Relaxed structures from a DFT study of these cases:
- bis(ethylcyclopentadienyl)ruthenium adsorbed on a full inhibitor layer of 3-hexyne (bound by hexyne + H* → C6H11*; 2.8 per nm²) on wurtzite CoO(0001) with 5.7 bridging OH per nm² (a model of cobalt's native oxide)
- the reaction Ru(EtCp)2 → C14H17Ru* + H* (by C-H scission, and then H2O leaves to the gas; Ru(EtCp)2 = bis(ethylcyclopentadienyl)ruthenium) at a full inhibitor layer of 3-hexyne (bound by hexyne + H* → C6H11*; 2.8 per nm²) on wurtzite CoO(0001) with 5.7 bridging OH per nm² (a model of cobalt's native oxide)
- the reaction O-[C6H11]* + Ru(EtCp)2 → O-Ru(EtCp)* + [C6H11]EtCp (Ru(EtCp)2 = bis(ethylcyclopentadienyl)ruthenium) at a full inhibitor layer of 3-hexyne (bound by hexyne + H* → C6H11*; 2.8 per nm²) on wurtzite CoO(0001) with 5.7 bridging OH per nm² (a model of cobalt's native oxide)
- the reaction O-H* + Ru(EtCp)2 → O-Ru(EtCp)* + EtCpH (Ru(EtCp)2 = bis(ethylcyclopentadienyl)ruthenium) at a full inhibitor layer of 3-hexyne (bound by hexyne + H* → C6H11*; 2.8 per nm²) on wurtzite CoO(0001) with 5.7 bridging OH per nm² (a model of cobalt's native oxide)
- bis(ethylcyclopentadienyl)ruthenium adsorbed on a full inhibitor layer of 3-hexyne (bound by hexyne + H* → C6H11*; 2.8 per nm²), less one molecule per cell, on wurtzite CoO(0001) with 5.7 bridging OH per nm² (a model of cobalt's native oxide)
- the reaction Ru(EtCp)2 → C14H17Ru* + H* (by C-H scission, and then H2O leaves to the gas; Ru(EtCp)2 = bis(ethylcyclopentadienyl)ruthenium) at a full inhibitor layer of 3-hexyne (bound by hexyne + H* → C6H11*; 2.8 per nm²), less one molecule per cell, on wurtzite CoO(0001) with 5.7 bridging OH per nm² (a model of cobalt's native oxide)
- the reaction O-H* + Ru(EtCp)2 → O-Ru(EtCp)* + EtCpH (Ru(EtCp)2 = bis(ethylcyclopentadienyl)ruthenium) at a full inhibitor layer of 3-hexyne (bound by hexyne + H* → C6H11*; 2.8 per nm²), less one molecule per cell, on wurtzite CoO(0001) with 5.7 bridging OH per nm² (a model of cobalt's native oxide)
- the reaction O-[C6H11]* + Ru(EtCp)2 → O-Ru(EtCp)* + [C6H11]EtCp* (Ru(EtCp)2 = bis(ethylcyclopentadienyl)ruthenium) at a full inhibitor layer of 3-hexyne (bound by hexyne + H* → C6H11*; 2.8 per nm²), less one molecule per cell, on wurtzite CoO(0001) with 5.7 bridging OH per nm² (a model of cobalt's native oxide)

They can include metastable forms and reference structures, such as a clean host or a free molecule. Learned potentials proposed many of the starting structures, and made any amorphous part.

A slab (C32Co48H64O56Ru), relaxed in r2SCAN+rVV10 with the first 40 atoms held:
201
Lattice="12.7368 0 0 -6.3684 11.0304 0 0 0 30" pbc="T T F"
H 1.754 0.906 6
H 8.122 0.905 6.001
H 0.161 3.662 6
H 6.529 3.664 6.001
H -1.429 6.42 6.001
H 4.937 6.42 6
H -3.023 9.176 6.001
H 3.343 9.177 6.001
O 1.616 0.841 6.953
O 7.983 0.842 6.953
O 4.662 0.851 7.036
O 11.029 0.853 7.035
O 0.023 3.599 6.952
O 3.07 3.609 7.035
O 6.391 3.6 6.953
O 9.437 3.61 7.036
O -1.568 6.356 6.953
O 1.477 6.366 7.035
O 4.799 6.357 6.953
O 7.845 6.368 7.035
O -3.161 9.113 6.953
O -0.115 9.124 7.035
O 3.206 9.114 6.953
O 6.253 9.125 7.036
Co -0.131 1.685 7.573
Co 6.237 1.686 7.574
Co -1.722 4.443 7.574
Co 4.645 4.444 7.575
Co -3.314 7.199 7.574
Co 3.053 7.201 7.575
Co -4.906 9.958 7.574
Co 1.461 9.959 7.574
Co 3.227 1.888 7.74
Co 9.595 1.89 7.74
Co 1.635 4.645 7.739
Co 8.002 4.647 7.74
Co 0.044 7.403 7.741
Co 6.411 7.405 7.74
Co -1.549 10.16 7.74
Co 4.818 10.162 7.739
O 6.335 1.818 9.528
O -0.067 1.856 9.517
O 4.745 4.531 9.514
O -1.634 4.62 9.514
O 3.151 7.337 9.524
O -3.233 7.359 9.515
O 1.553 10.043 9.518
O -4.823 10.137 9.504
O 3.217 1.846 9.7
O 9.535 1.874 9.695
O 1.63 4.614 9.697
O 7.96 4.633 9.71
O 0.026 7.353 9.703
O 6.36 7.391 9.69
O -1.537 10.135 9.697
O 4.771 10.159 9.706
Co 7.919 0.859 10.123
Co 1.546 0.954 10.13
Co -0.03 3.707 10.136
Co 4.74 6.379 10.107
Co -3.207 9.223 10.09
Co 6.335 3.648 10.193
Co -1.633 6.457 10.172
Co 3.15 9.167 10.189
Co 6.373 9.241 10.341
Co 4.794 0.935 10.417
Co 11.128 0.978 10.377
Co 3.198 3.682 10.415
Co 9.565 3.723 10.356
Co 1.611 6.447 10.411
Co 7.953 6.489 10.365
Co 0.014 9.184 10.425
O 7.978 0.645 12.029
O 4.8 6.164 12.008
O -3.245 9.204 12.001
O 1.502 0.917 12.051
O 6.405 3.556 12.133
O -0.049 3.666 12.056
O -1.679 6.434 12.099
O 3.228 9.074 12.125
O 9.585 3.728 12.346
O 6.371 9.233 12.326
O 4.785 0.931 12.4
O 11.07 1.017 12.38
O 3.169 3.664 12.375
O 1.617 6.443 12.384
O 7.888 6.529 12.361
O -0.021 9.152 12.393
Co -4.734 10.167 12.726
Co 6.511 1.716 12.813
Co 9.345 1.833 12.839
Co 0.015 1.905 12.788
Co 7.899 4.622 12.804
Co -1.521 4.661 12.799
Co 3.337 7.226 12.797
Co 6.167 7.337 12.827
Co -3.186 7.454 12.772
Co 4.706 10.139 12.826
Co 4.865 4.467 12.905
Co 1.677 9.964 12.9
Co 3.042 1.789 13.018
Co 1.478 4.555 13.046
Co -1.717 10.063 13.011
Co -0.128 7.29 13.073
O 1.398 2.671 14.109
O -0.161 5.444 14.141
O -1.896 8.257 14.114
O -3.419 10.903 14.136
O 7.9 1.989 14.187
O 4.728 7.485 14.18
H 7.855 2.844 14.648
H 2.504 8.529 14.623
H 5.567 3.145 14.749
H 4.692 8.329 14.659
O 7.626 4.678 14.759
O 4.421 10.203 14.781
C 5.315 4.187 14.995
H -2.181 8.471 15.01
C 2.155 9.518 14.953
H 10.358 2.062 15.109
H 1.33 2.664 15.068
H -0.298 5.364 15.094
H 7.03 7.817 15.088
H 0.769 0.556 15.305
C 6.468 4.95 15.268
H 0.086 9.042 15.27
H -5.429 9.87 15.273
C 3.236 10.362 15.274
H 3.261 3.77 15.376
C -3.619 10.91 15.486
H 8.401 6.834 15.622
H 4.766 0.13 15.822
H 9.931 4.591 15.837
C 0.94 9.415 15.847
C -5.08 10.761 15.812
C 4.081 4.308 15.865
H 3.763 5.355 15.92
C 7.426 7.221 15.914
H -1.51 6.941 16.046
H 11.513 1.137 16.058
C 10.508 1.555 16.069
H 8.464 0.871 16.231
H 0.643 10.402 16.208
C 3.8 0.019 16.318
C 9.473 0.462 16.27
C 6.47 6.09 16.256
H 5.459 6.461 16.416
H 1.45 5.03 16.609
H 1.526 7.491 16.642
C -2.68 5.167 16.742
H 10.452 2.315 16.846
H 7.563 7.883 16.77
H 0.141 2.675 16.873
C -2.013 6.427 16.85
C 1.196 8.464 17.017
H 4.648 2.696 17.178
H 6.798 5.632 17.2
H 9.596 0.011 17.266
C 4.291 3.724 17.262
H 6.116 10.524 17.279
C -5.539 10.674 17.258
H 8.018 3.445 17.405
C 1.007 4.643 17.516
H 0.301 8.288 17.618
C 0.334 3.391 17.658
H 1.982 8.848 17.673
C 3.825 0.122 17.823
H 1.056 0.552 17.816
H 3.37 3.715 17.848
H 5.04 4.292 17.819
H -5.082 9.834 17.78
H 5.83 0.965 17.911
C 9.496 4.834 18.017
H 3.299 1.022 18.16
Ru -1.033 5.007 18.152
C -2.146 6.878 18.198
H -0.595 10.255 18.164
C 8.597 3.662 18.31
H -3.066 10.312 18.287
C 5.249 0.159 18.369
H 9.186 2.76 18.505
H -1.761 7.802 18.604
H 11.366 1.574 18.837
C 1.027 5.274 18.797
C -2.891 5.894 18.915
C -0.075 3.239 19.024
H 1.47 6.231 19.025
H 7.056 4.8 19.34
H 5.252 0.317 19.45
C 7.651 3.896 19.483
C -0.761 2.047 19.613
H 6.966 3.054 19.597
C 0.361 4.413 19.721
H -0.005 1.301 19.89
H -3.168 5.956 19.957
H 8.199 4.007 20.422
H 10.399 3.155 20.591
C 11.119 2.371 20.83
H 0.215 4.614 20.771
H 10.574 1.489 21.169
H -1.007 2.723 21.664

A slab (C32Co48H64O56Ru), relaxed in r2SCAN+rVV10 with the first 40 atoms held:
201
Lattice="12.7368 0 0 -6.3684 11.0304 0 0 0 30" pbc="T T F"
H 1.754 0.906 6
H 8.122 0.905 6.001
H 0.161 3.662 6
H 6.529 3.664 6.001
H -1.429 6.42 6.001
H 4.937 6.42 6
H -3.023 9.176 6.001
H 3.343 9.177 6.001
O 1.616 0.841 6.953
O 7.983 0.842 6.953
O 4.662 0.851 7.036
O 11.029 0.853 7.035
O 0.023 3.599 6.952
O 3.07 3.609 7.035
O 6.391 3.6 6.953
O 9.437 3.61 7.036
O -1.568 6.356 6.953
O 1.477 6.366 7.035
O 4.799 6.357 6.953
O 7.845 6.368 7.035
O -3.161 9.113 6.953
O -0.115 9.124 7.035
O 3.206 9.114 6.953
O 6.253 9.125 7.036
Co -0.131 1.685 7.573
Co 6.237 1.686 7.574
Co -1.722 4.443 7.574
Co 4.645 4.444 7.575
Co -3.314 7.199 7.574
Co 3.053 7.201 7.575
Co -4.906 9.958 7.574
Co 1.461 9.959 7.574
Co 3.227 1.888 7.74
Co 9.595 1.89 7.74
Co 1.635 4.645 7.739
Co 8.002 4.647 7.74
Co 0.044 7.403 7.741
Co 6.411 7.405 7.74
Co -1.549 10.16 7.74
Co 4.818 10.162 7.739
O -0.065 1.847 9.516
O 6.342 1.82 9.532
O 4.754 4.529 9.513
O -1.653 4.603 9.515
O 3.158 7.341 9.522
O -3.245 7.354 9.518
O -4.806 10.126 9.504
O 1.56 10.063 9.516
O 3.22 1.834 9.695
O 9.538 1.887 9.702
O 1.62 4.618 9.692
O 7.955 4.631 9.716
O 0.033 7.355 9.696
O 6.375 7.386 9.694
O -1.549 10.129 9.697
O 4.781 10.166 9.706
Co 1.549 0.943 10.122
Co 7.926 0.871 10.149
Co -0.038 3.701 10.123
Co 4.746 6.381 10.099
Co -1.63 6.452 10.134
Co -3.204 9.207 10.124
Co 6.339 3.645 10.215
Co 3.155 9.177 10.174
Co 6.383 9.239 10.332
Co 4.801 0.93 10.413
Co 11.125 0.985 10.386
Co 3.193 3.678 10.382
Co 9.549 3.726 10.394
Co 1.615 6.451 10.41
Co 7.956 6.476 10.393
Co 0.019 9.191 10.406
O 1.502 0.885 12.041
O -0.066 3.643 12.039
O 4.83 6.175 12.001
O -3.226 9.167 12.041
O 8 0.669 12.059
O -1.66 6.411 12.051
O 3.24 9.092 12.108
O 6.39 3.551 12.162
O 3.148 3.641 12.334
O 6.388 9.24 12.316
O 4.809 0.925 12.39
O 11.056 1.029 12.392
O 9.535 3.751 12.395
O 1.646 6.445 12.375
O 7.91 6.509 12.402
O 0.001 9.159 12.364
Co -4.718 10.153 12.749
Co 6.517 1.715 12.841
Co 0.018 1.885 12.779
Co -1.534 4.653 12.778
Co 3.363 7.246 12.77
Co -3.141 7.405 12.784
Co 6.203 7.351 12.823
Co 4.719 10.146 12.811
Co 9.346 1.857 12.901
Co 4.83 4.467 12.861
Co 7.839 4.62 12.93
Co 1.691 9.97 12.901
Co 3.048 1.772 12.981
Co 1.463 4.532 13.015
Co -0.109 7.287 13.041
Co -1.686 10.047 13.015
O 1.397 2.627 14.089
O -0.145 5.438 14.078
O 4.764 7.533 14.147
O -1.791 8.186 14.095
O -3.37 10.913 14.097
O 7.889 2 14.243
H 4.736 8.382 14.616
H 2.514 8.514 14.588
H 7.767 2.835 14.729
H 5.168 3.256 14.818
H 2.907 4.521 14.764
O 4.451 10.213 14.771
O 7.355 4.617 14.861
C 2.184 9.502 14.941
H 1.31 2.629 15.047
C 5.011 4.322 15.041
H -0.325 5.391 15.024
H -1.907 8.157 15.05
H -5.017 8.984 15.239
C 6.201 4.997 15.344
H 0.097 9.123 15.291
C 3.28 10.318 15.3
C 3.085 0.001 15.448
H 5.143 0.243 15.356
H 10.005 4.114 15.517
H 1.024 0.438 15.57
H 11.026 1.672 15.565
C 3.639 4.678 15.572
H 6.727 7.01 15.607
H 3.59 5.743 15.785
C 0.988 9.407 15.861
C 4.285 0.175 16.029
H -3.547 6.611 16.041
H 8.651 0.974 16.095
C -4.602 10.904 16.149
C -2.294 4.777 16.25
C -5.061 9.448 16.231
C 6.384 6.196 16.252
H 0.763 10.385 16.289
C 9.511 0.352 16.36
C 10.754 1.207 16.519
H 3.187 2.784 16.532
C -2.73 6.107 16.534
H 1.374 7.389 16.538
H 6.644 9.376 16.577
H 4.51 7.236 16.681
H 11.611 0.613 16.843
C 3.142 3.854 16.758
H 7.267 5.914 16.835
H -4.421 8.867 16.901
H 2.105 4.114 16.999
C 1.206 8.381 16.97
H 1.811 0.312 17.149
H -0.629 3.567 17.148
C -1.19 4.491 17.117
H 6.54 1.193 17.233
H 10.573 1.998 17.245
C 5.313 6.713 17.201
H 2.887 10.888 17.307
C 4.606 0.235 17.489
H 5.235 2.31 17.591
C -1.91 6.628 17.585
H 0.341 8.31 17.632
H 2.083 8.627 17.576
H 3.744 4.025 17.653
C 5.629 1.321 17.824
H 4.876 5.917 17.807
H -1.352 10.297 17.813
H 7.081 3.811 17.878
H 5.773 7.428 17.888
C -0.95 5.627 17.957
H -2.013 7.605 18.035
H 3.698 0.387 18.081
Ru 9.763 4.869 18.312
H 1.062 6.066 18.48
C 7.79 4.002 18.669
H 8.938 2.092 18.752
H 5.907 1.301 18.88
C 0.143 5.729 18.975
C 8.787 3.091 19.129
H 7.307 6.091 19.317
H -0.828 2.479 19.354
H 0.354 4.724 19.353
C 7.916 5.207 19.424
H -0.31 7.691 19.8
H 10.832 1.217 19.946
C -0.167 6.662 20.139
C 9.543 3.724 20.17
C 11.455 2.059 20.254
C 8.992 5.033 20.347
H -1.08 6.35 20.647
H -0.488 1.667 20.892
H 0.651 6.666 20.86
C 10.64 3.117 20.988
H 9.334 5.765 21.064
H -1.438 3.916 21.34
H 10.198 2.671 21.888

A slab (C32Co48H64O56Ru), relaxed in r2SCAN+rVV10 with the first 40 atoms held:
201
Lattice="12.7368 0 0 -6.3684 11.0304 0 0 0 30" pbc="T T F"
H 1.754 0.906 6
H 8.122 0.905 6.001
H 0.161 3.662 6
H 6.529 3.664 6.001
H -1.429 6.42 6.001
H 4.937 6.42 6
H -3.023 9.176 6.001
H 3.343 9.177 6.001
O 1.616 0.841 6.953
O 7.983 0.842 6.953
O 4.662 0.851 7.036
O 11.029 0.853 7.035
O 0.023 3.599 6.952
O 3.07 3.609 7.035
O 6.391 3.6 6.953
O 9.437 3.61 7.036
O -1.568 6.356 6.953
O 1.477 6.366 7.035
O 4.799 6.357 6.953
O 7.845 6.368 7.035
O -3.161 9.113 6.953
O -0.115 9.124 7.035
O 3.206 9.114 6.953
O 6.253 9.125 7.036
Co -0.131 1.685 7.573
Co 6.237 1.686 7.574
Co -1.722 4.443 7.574
Co 4.645 4.444 7.575
Co -3.314 7.199 7.574
Co 3.053 7.201 7.575
Co -4.906 9.958 7.574
Co 1.461 9.959 7.574
Co 3.227 1.888 7.74
Co 9.595 1.89 7.74
Co 1.635 4.645 7.739
Co 8.002 4.647 7.74
Co 0.044 7.403 7.741
Co 6.411 7.405 7.74
Co -1.549 10.16 7.74
Co 4.818 10.162 7.739
O -0.063 1.845 9.517
O 6.33 1.821 9.53
O 4.752 4.534 9.513
O -1.646 4.603 9.514
O 3.156 7.34 9.522
O -3.249 7.352 9.52
O -4.806 10.12 9.506
O 1.56 10.053 9.515
O 3.216 1.835 9.696
O 9.541 1.885 9.698
O 1.619 4.618 9.692
O 7.957 4.633 9.715
O 0.031 7.357 9.698
O 6.375 7.385 9.694
O -1.548 10.127 9.699
O 4.784 10.162 9.707
Co 1.548 0.937 10.123
Co 7.922 0.871 10.117
Co -0.035 3.699 10.129
Co 4.747 6.385 10.103
Co -1.632 6.453 10.133
Co -3.203 9.204 10.129
Co 6.339 3.648 10.207
Co 3.159 9.173 10.176
Co 6.383 9.236 10.342
Co 4.793 0.926 10.417
Co 11.127 0.98 10.384
Co 3.193 3.68 10.381
Co 9.553 3.726 10.385
Co 1.614 6.451 10.409
Co 7.952 6.477 10.4
Co 0.018 9.19 10.415
O 7.983 0.669 12.021
O 1.503 0.873 12.043
O -0.056 3.643 12.046
O 4.824 6.187 12.005
O -3.219 9.158 12.046
O -1.668 6.407 12.05
O 3.252 9.091 12.112
O 6.396 3.553 12.153
O 3.15 3.645 12.334
O 6.388 9.232 12.326
O 4.788 0.912 12.399
O 11.058 1.024 12.389
O 9.545 3.739 12.383
O 1.645 6.446 12.375
O 7.901 6.504 12.412
O 0.001 9.159 12.378
Co 6.502 1.71 12.817
Co 0.022 1.881 12.776
Co 4.836 4.473 12.845
Co -1.533 4.649 12.777
Co 3.354 7.251 12.785
Co -3.148 7.397 12.794
Co -4.716 10.14 12.754
Co 4.727 10.148 12.833
Co 9.333 1.844 12.873
Co 7.857 4.61 12.92
Co 6.193 7.348 12.853
Co 1.704 9.981 12.869
Co 3.041 1.769 12.977
Co 1.473 4.536 13.025
Co -0.113 7.283 13.036
Co -1.692 10.035 13.04
O 1.414 2.627 14.089
O -0.151 5.437 14.069
O -1.796 8.161 14.117
O -3.382 10.862 14.127
O 7.873 1.972 14.209
O 4.743 7.536 14.166
H 4.708 8.388 14.634
H 7.769 2.808 14.699
H 2.424 8.62 14.698
H 5.189 3.228 14.773
H 2.953 4.668 14.824
O 4.476 10.196 14.8
O 7.428 4.57 14.872
H 1.351 2.587 15.048
C 5.062 4.298 14.998
H -0.317 5.44 15.019
C 2.164 9.657 14.955
H 10.718 1.966 15.071
H -1.927 8.138 15.07
H 0.047 9.41 15.13
C 6.262 4.953 15.311
H -5.115 8.901 15.263
C 3.295 10.432 15.278
H 0.849 0.35 15.359
C -3.437 11.028 15.473
H 4.98 0.281 15.625
C 3.727 4.674 15.61
C 0.876 9.803 15.729
H 9.965 4.594 15.87
H 7.127 6.776 15.91
H 0.662 10.865 15.867
H 3.755 5.706 15.962
C -4.815 10.898 16.048
C 10.699 1.571 16.094
C 4.048 0.228 16.185
H 8.613 1.026 16.179
C -5.223 9.434 16.215
C 9.588 0.547 16.256
H 11.679 1.133 16.287
C 6.328 6.119 16.259
H 5.407 6.694 16.258
H 3.285 2.695 16.37
H 6.47 9.345 16.519
C -2.179 5.116 16.608
C 3.242 3.733 16.709
H -0.283 3.922 16.725
H 10.545 2.408 16.774
H 1.03 8.005 16.918
H 1.486 0.384 17.01
H 2.21 3.964 16.989
H -4.591 8.936 16.954
C -0.862 4.772 17.06
C 0.872 9.075 17.071
H -3.523 6.801 17.191
H 9.639 0.099 17.259
C -2.578 6.293 17.306
H 5.505 2.128 17.498
H 3.855 3.811 17.61
H -0.086 9.197 17.584
C 4.146 0.441 17.669
H 7.582 5.04 17.671
C 6.653 5.613 17.667
H 1.663 9.44 17.731
H 6.306 0.598 17.842
H 3.272 0.992 18.036
H 5.852 4.976 18.05
C -0.444 5.736 18.04
H 1.642 6.15 18.028
C 5.418 1.194 18.059
C -1.52 6.67 18.186
H -2.238 10.511 18.206
H 6.775 6.453 18.355
C 0.884 5.784 18.732
H 8.111 2.989 18.755
Ru -2.217 4.679 18.752
H 10.49 1.758 18.947
H 0.433 2.592 18.88
H -1.529 7.52 18.851
H 1.189 4.767 18.99
H 5.43 1.432 19.125
C 8.935 3.299 19.381
C 10.196 2.644 19.486
H -0.075 1.14 19.739
H 0.712 7.708 19.723
C 0.405 2.113 19.861
C 0.893 6.662 19.976
H 1.43 1.936 20.189
C 8.954 4.426 20.256
C -1.727 3.357 20.423
H 8.145 5.123 20.41
H 1.858 6.606 20.482
H 0.117 6.346 20.677
C -0.348 2.98 20.866
C -2.507 4.46 20.898
H 0.22 3.893 21.072
H -2.186 5.187 21.629
H -0.416 2.446 21.822

A slab (C18Co48H46O56), relaxed in r2SCAN+rVV10 with the first 40 atoms held:
168
Lattice="12.7368 0 0 -6.3684 11.0304 0 0 0 27.5" pbc="T T F"
H 1.754 0.906 6
H 8.122 0.905 6.001
H 0.161 3.662 6
H 6.529 3.664 6.001
H -1.429 6.42 6.001
H 4.937 6.42 6
H -3.023 9.176 6.001
H 3.343 9.177 6.001
O 1.616 0.841 6.953
O 7.983 0.842 6.953
O 4.662 0.851 7.036
O 11.029 0.853 7.035
O 0.023 3.599 6.952
O 3.07 3.609 7.035
O 6.391 3.6 6.953
O 9.437 3.61 7.036
O -1.568 6.356 6.953
O 1.477 6.366 7.035
O 4.799 6.357 6.953
O 7.845 6.368 7.035
O -3.161 9.113 6.953
O -0.115 9.124 7.035
O 3.206 9.114 6.953
O 6.253 9.125 7.036
Co -0.131 1.685 7.573
Co 6.237 1.686 7.574
Co -1.722 4.443 7.574
Co 4.645 4.444 7.574
Co -3.314 7.199 7.574
Co 3.053 7.201 7.574
Co -4.906 9.958 7.574
Co 1.461 9.959 7.574
Co 3.227 1.888 7.74
Co 9.595 1.89 7.74
Co 1.635 4.645 7.739
Co 8.002 4.647 7.74
Co 0.044 7.403 7.741
Co 6.411 7.405 7.739
Co -1.549 10.16 7.74
Co 4.818 10.162 7.739
O 6.335 1.821 9.528
O -0.066 1.851 9.516
O 4.75 4.54 9.513
O -1.648 4.606 9.515
O 3.153 7.34 9.525
O -3.245 7.351 9.519
O -4.811 10.124 9.505
O 1.562 10.051 9.515
O 3.217 1.838 9.694
O 9.54 1.883 9.697
O 1.618 4.622 9.694
O 7.955 4.634 9.713
O 0.032 7.354 9.7
O 6.373 7.389 9.695
O -1.546 10.127 9.698
O 4.78 10.163 9.706
Co 1.547 0.944 10.117
Co 7.924 0.868 10.122
Co -0.037 3.702 10.133
Co 4.745 6.39 10.109
Co -1.631 6.453 10.143
Co -3.205 9.207 10.118
Co 6.336 3.649 10.203
Co 3.158 9.173 10.185
Co 6.379 9.24 10.343
Co 4.796 0.93 10.41
Co 11.127 0.981 10.384
Co 3.192 3.683 10.381
Co 9.55 3.725 10.38
Co 1.614 6.452 10.421
Co 7.952 6.479 10.394
Co 0.02 9.188 10.412
O 7.987 0.657 12.025
O 1.502 0.887 12.036
O 4.825 6.196 12.014
O -3.229 9.166 12.034
O 6.388 3.547 12.146
O -0.058 3.651 12.052
O -1.662 6.411 12.064
O 3.251 9.093 12.121
O 3.146 3.648 12.334
O 6.381 9.243 12.328
O 4.794 0.917 12.388
O 11.062 1.027 12.386
O 9.539 3.735 12.375
O 1.647 6.449 12.393
O 7.903 6.506 12.402
O 0 9.154 12.375
Co -4.72 10.155 12.743
Co 6.51 1.706 12.816
Co 0.021 1.887 12.781
Co -1.542 4.644 12.773
Co 3.362 7.258 12.802
Co -3.153 7.408 12.785
Co 4.719 10.152 12.849
Co 9.337 1.838 12.872
Co 4.833 4.478 12.85
Co 7.849 4.607 12.903
Co 6.202 7.357 12.85
Co 1.698 9.974 12.888
Co 3.044 1.771 12.974
Co 1.477 4.538 13.027
Co -0.112 7.285 13.045
Co -1.693 10.043 13.013
O 1.408 2.625 14.096
O -0.161 5.429 14.095
O -1.812 8.183 14.109
O -3.379 10.888 14.111
O 7.881 1.956 14.209
O 4.767 7.546 14.184
H 7.786 2.791 14.701
H 4.738 8.386 14.669
H 2.503 8.596 14.661
H 5.177 3.214 14.762
O 7.425 4.561 14.846
O 4.445 10.282 14.806
H 2.931 4.375 14.927
C 5.059 4.285 14.984
H -0.276 5.413 15.048
C 2.173 9.6 14.962
H 1.334 2.566 15.053
H -1.974 8.257 15.055
H -5.095 8.909 15.148
H 0.077 9.22 15.169
H 10.52 2.081 15.278
C 6.267 4.923 15.312
C 3.262 10.429 15.305
H 0.862 0.336 15.423
C 2.954 0.009 15.46
H 4.996 0.365 15.585
C 3.737 4.677 15.611
H 3.676 5.766 15.678
H 6.879 6.882 15.804
C 0.904 9.59 15.783
H 0.632 10.613 16.046
C -5.163 9.374 16.139
C -4.776 10.85 16.059
C 4.074 0.269 16.157
C 9.491 0.495 16.335
H 8.497 0.933 16.255
C 10.556 1.578 16.25
C 6.348 6.062 16.291
H 11.557 1.163 16.369
H 6.545 9.254 16.482
H 5.362 6.432 16.566
H 1.207 7.685 16.771
H -4.499 8.826 16.813
H 3.423 2.942 16.865
H 10.391 2.332 17.022
C 3.44 4.03 16.962
C 0.992 8.724 17.039
H 1.546 0.269 17.055
H 9.539 0.003 17.317
H 8.129 5.288 17.26
H 2.47 4.354 17.351
H 5.582 2.093 17.515
C 7.127 5.619 17.533
C 4.186 0.433 17.648
H 0.054 8.739 17.602
H 4.201 4.287 17.703
H 1.791 9.06 17.704
H 6.348 0.539 17.836
H 3.325 0.986 18.04
H 6.623 4.792 18.04
C 5.471 1.151 18.057
H 7.212 6.444 18.243
H -2.212 10.487 18.152
H 5.48 1.369 19.127
